oxygen vacancy near the a-Hf$_{0.5}$Zr$_{0.5}$O$_{2}$/a-SiO$_{2}$ interface, 0.3 Å into the a-Hf$_{0.5}$Zr$_{0.5}$O$_{2}$ from interface 1 by HISS (remark: one site in one model; shallow levels aren't counted; a lower structure may be missing) → thermodynamically stable charge state with E$_{F}$ at the valence band maximum of amorphous Hf$_{0.5}$Zr$_{0.5}$O$_{2}$ 2 e, charge state of lowest formation energy at the conduction band minimum of amorphous Hf$_{0.5}$Zr$_{0.5}$O$_{2}$ 0.00 e